Calculated properties

[HISS] CdHg2Zn2Te5 [Cm], neutral Te vacancy (site 4 of 5), 30-atom cell: calculated largest energy gap near the Fermi level = 0.926 eV, calculated E_gap (HOMO-LUMO) = 0.926 eV
[r²SCAN] (010) InCdAgSe3 surface [#8], slab thickness = 8.5 Å: IP = 5.80 eV
[HISS+SOC] CsZnAs [P-6m2], (11-20) surface, 6.3 Å film: CBM depth below vacuum = 2.09 eV
[r²SCAN] SnFe, (10-11)-cut slab, ca. 8 Å thick: net magnetization = 1.32 μB per atom
[HSE] CuGaW2O8 [C2/c], P substituting for O (next to 1 Cu and 2 W), 1 in 32: calculated largest energy gap near the Fermi level = 1.319 eV, calculated E_gap (HOMO-LUMO) = 1.319 eV, total spin magnetic moment of the cell = 1 μ_B, largest on-site spin moment = 0.418 μ_B
[r²SCAN+D3(BJ)] Ga2Te4S [C2/m]: cell volume per atom = 29.7 Å³ per atom
[MACE-MPA-0 (machine-learned potential)] RhZrMg [#62], Cu(Rh) center, 1/8 substitution: ΔE_sub = 1.28 eV
[PET-OMAD-S (machine-learned potential)] In8CoCa2 [#123], neutral In(i) center, 33-site supercell, all Δμ = 0 relative to the elemental phases: ΔE_f = 1.51 eV
[PET-MAD-S 1.6 (machine-learned potential)] (110) Au2PtMg3 surface [#123], slab thickness = 6.7 Å: surface formation energy = 1.07 J m-2
[PBEsol+D3] BaN3Cl [P21/m], (010) surface, 4.4 Å film (remark: doubtful: it includes the strain energy of another functional's geometry): surface formation energy = 0.39 J m-2
[r²SCAN+SOC] (100) SnPt2 surface [#139], slab thickness = 5.9 Å: D(E) averaged from about 0.2 eV below to about 0.2 eV above E_F = 0.499 states/eV per atom
[r²SCAN] (101) Zn4Pt5Sc surface [#123], slab thickness = 11.4 Å: mean NN distance = 2.604 Å, distance between the top and bottom atomic planes of the slab = 11.60 Å, shortest interatomic distance d_min = 2.536 Å
[HSE] RuOsTiSi [#216], B(Si) center, 1/8 substitution (remark: doubtful: it includes the strain energy of another functional's geometry): ΔE_sub = 3.26 eV
[r²SCAN] Pt4LaCa [#216], neutral Ca(La) center, simulation box of 24 atoms: D(E) averaged from about 0.4 eV below to about 0.4 eV above E_F = 0.583 states/eV per atom
[GGA-PBEsol] Ru2Mo, (0001)-cut slab, ~13 Å thick, outermost Ru replaced by Co: D(E) averaged from about 0.2 eV below to about 0.2 eV above E_F = 1.128 states/eV per atom, spin polarisation near the Fermi level = -16.38 %, largest on-site spin moment = 0.821 μ_B
[r²SCAN] Ga4Pt3IrLa2 [#21]: cell length a = 6.064 Å, cell length b = 6.070 Å, lattice parameter c = 10.47 Å
[HSE] HgZn3STe3 [P3m1], (11-20) surface, 6.4 Å film: calculated minimum vertical band gap = 2.466 eV
[GGA-PBEsol] Pt3Ni [I4/mmm]: net magnetization = 0.26 μB per atom
[r²SCAN] Y6Te3Se2 [#12], S(Se) center, 1/6 substitution: ΔE_sub = -0.45 eV
[GGA-PBEsol] WMoBi4O12 [#5]: ΔH_f = -1.71 eV per atom
[DFT-LDA] Ge2N2S [#36]: ΔH_f = -0.31 eV per atom
[GGA-PBEsol] Al2Pd [#225], Pt(Al) center, 1/32 substitution (remark: doubtful): D(E) averaged from about 0.4 eV below to about 0.4 eV above E_F = 0.375 states/eV per atom
[HSE06+D3] NbSeSI2 [#2], 2D sheet, 1 monolayer: IP = 5.85 eV
[r²SCAN] (11-20) K5RbAs2 surface [#156], slab thickness = 5.8 Å: CBM depth below vacuum = 1.69 eV
[HSE] K2NaInSb2 [Cmce], Ga substituting for In, 1 in 4: calculated largest energy gap near the Fermi level = 1.200 eV, calculated E_gap (HOMO-LUMO) = 1.200 eV
[rev-vdW-DF2] Ta2MgS4 [#44], neutral S(Mg) center, simulation box of 35 atoms: calculated largest energy gap near the Fermi level = 0.612 eV, calculated E_gap (HOMO-LUMO) = 0.000 eV
[r²SCAN+rVV10] FeMg2BaH8 [#164], neutral O(i) center, 36-site supercell, all Δμ = 0 relative to the elemental phases: ΔE_f = -3.70 eV
[TM] TaMnB4 [P6/mmm], neutral B vacancy, 48-atom cell, from the pure elements (remark: doubtful: it includes the strain energy of another functional's geometry): ΔE_f = 1.01 eV
[r²SCAN+D3(BJ)] Ti2Hf2Se5Te3 [#6]: D(E) averaged from about 0.4 eV below to about 0.4 eV above E_F = 0.321 states/eV per atom
[PBEsol+SOC] (10-10) Al3MnY3Si2 surface [#189], slab thickness = 5.9 Å (remark: not the ground state): D(E) averaged from about 0.2 eV below to about 0.2 eV above E_F = 0.749 states/eV per atom, largest on-site spin moment = 2.537 μ_B, largest magnitude of the atomic orbital moment μ_L = 0.029 μ_B
[GGA-PBEsol] GaInO3 II, B(Ga) center, 1/6 substitution: ΔE_sub = 1.01 eV
[GGA-PBEsol] Sn5Si3Ge8 [#6]: ΔH_f = 0.10 eV per atom